Calculated properties

Compound, Symmetry, System, Method, Remark, Result
orthorhombic AuMnZr6, Cmmm, -, v2-sregTM, -, density of states N(E) averaged over approximately E_F ± 0.4 eV 1.040 states/eV per atom
orthorhombic Rh5Lu2B4, Fmmm, -, r²SCAN, -, density of states N(E) averaged over approximately E_F ± 0.4 eV 0.294 states/eV per atom
Sr3NiBi2O9, P-3m1, -, revTPSS, -, density of states N(E) averaged over approximately E_F ± 0.4 eV 0.115 states/eV per atom
rhombohedral WMoB4, R-3m, "R-3m-type order, 14% pairs of dissimilar atoms", GAM, -, density of states N(E) averaged over approximately E_F ± 0.4 eV 0.271 states/eV per atom
AgTiSnS4, Imma, "+2% uniaxial strain along [001], other dimensions held", GGA-PBEsol, -, density of states N(E) averaged over approximately E_F ± 0.4 eV 0.325 states/eV per atom; E_strained − E_unstrained 2.473 meV atom⁻¹; uniaxial tensile stress (negative in compression) 2.217 GPa
orthorhombic Y2LaO4, Cmcm, biaxially strained by +1.5% in the (001) plane, r²SCAN, "doubtful: the average over energy may be far from the value at the Fermi level itself, and can even change the other way", density of states N(E) averaged over approximately E_F ± 0.4 eV 0.249 states/eV per atom
Sr3Sc2TiO9, P-3m1, -, SCAN+rVV10, -, density of states N(E) averaged over approximately E_F ± 0.4 eV 0.661 states/eV per atom
tetragonal Cr2LuYO8, I-4m2, ferromagnetic order, optB86b-vdW, -, density of states N(E) averaged over approximately E_F ± 0.4 eV 0.416 states/eV per atom; spin polarisation in the vicinity of the Fermi level 93.41 %; largest local magnetic moment (spin contribution) 0.913 Bohr magnetons
monoclinic InSbTe3, Cm, -, vdW-DF-C09, -, density of states N(E) averaged over approximately E_F ± 0.4 eV 0.199 states/eV per atom
Os2PO5, I41/amd, -, BLYP, -, density of states N(E) averaged over approximately E_F ± 0.4 eV 0.115 states/eV per atom
orthorhombic Mn6B2Si, Immm, biaxially strained by -1.6% in the (100) plane, r²SCAN, -, density of states N(E) averaged over approximately E_F ± 0.4 eV 1.000 states/eV per atom; E_strained − E_unstrained 9.064 meV atom⁻¹; mean biaxial stress (tension positive) -9.666 GPa
monoclinic Ni7ZnAg2Ca2, Pm, -, r²SCAN, -, density of states N(E) averaged over approximately E_F ± 0.4 eV 0.962 states/eV per atom
tetragonal AuNi2Pd9, P4/mmm, under 12 GPa, AM05+SOC, -, density of states N(E) averaged over approximately E_F ± 0.4 eV 1.445 states/eV per atom; largest local magnetic moment (spin contribution) 0.772 Bohr magnetons; maximum on-site orbital magnetic moment (absolute value) 0.098 Bohr magnetons
tetragonal Al2CuNiRu2, P4mm, under 10 GPa, WC, -, density of states N(E) averaged over approximately E_F ± 0.4 eV 0.823 states/eV per atom
monoclinic Ni2Ru2MoTaSi6, Cm, "under uniaxial strain of +3% in the [001] direction, other dimensions fixed", BEEF-vdW, -, density of states N(E) averaged over approximately E_F ± 0.4 eV 0.433 states/eV per atom; E_strained − E_unstrained 8.358 meV atom⁻¹; uniaxial tensile stress (negative in compression) 5.936 GPa
Pd20AgAu3, I4/mmm, -, TM, -, density of states N(E) averaged over approximately E_F ± 0.4 eV 1.449 states/eV per atom
TaNbMn, Imma, spins ferromagnetic, mBEEF, -, density of states N(E) averaged over approximately E_F ± 0.4 eV 0.827 states/eV per atom; spin polarisation in the vicinity of the Fermi level 18.40 %; largest local magnetic moment (spin contribution) 1.667 Bohr magnetons
CoNi5O8, F-43m, +2% biaxial strain in the (111) plane, r²SCAN, "doubtful: the cells may be in different spin or electronic states, so their differences needn't come from the stated change", density of states N(E) averaged over approximately E_F ± 0.4 eV 0.749 states/eV per atom; spin polarisation in the vicinity of the Fermi level 34.98 %; largest local magnetic moment (spin contribution) 2.365 Bohr magnetons
trigonal WTaSSe3, P-3m1, under 8 GPa, MN12-SX, -, density of states N(E) averaged over approximately E_F ± 0.4 eV 0.264 states/eV per atom
Ni4Sn3Sb, Pmm2, -, optPBE-vdW, -, density of states N(E) averaged over approximately E_F ± 0.4 eV 0.487 states/eV per atom
tetragonal Pt12Mn3Sc, P4/mmm, -, GGA-PBEsol, -, density of states N(E) averaged over approximately E_F ± 0.4 eV 0.754 states/eV per atom; spin polarisation in the vicinity of the Fermi level 28.94 %; largest local magnetic moment (spin contribution) 3.682 Bohr magnetons
trigonal Fe3ScSr2O9, P-3m1, -, TM, -, density of states N(E) averaged over approximately E_F ± 0.4 eV 0.352 states/eV per atom; spin polarisation in the vicinity of the Fermi level -54.01 %; largest local magnetic moment (spin contribution) 2.872 Bohr magnetons
orthorhombic Ag14IrCo, Cmmm, -, DFT-LDA, -, density of states N(E) averaged over approximately E_F ± 0.4 eV 0.584 states/eV per atom; spin polarisation in the vicinity of the Fermi level -41.03 %; largest local magnetic moment (spin contribution) 1.553 Bohr magnetons
orthorhombic Cr2Te2BrI, Pmm2, ferromagnetic order, r2SCAN+rVV10, -, density of states N(E) averaged over approximately E_F ± 0.4 eV 0.216 states/eV per atom; spin polarisation in the vicinity of the Fermi level 61.41 %; largest local magnetic moment (spin contribution) 3.341 Bohr magnetons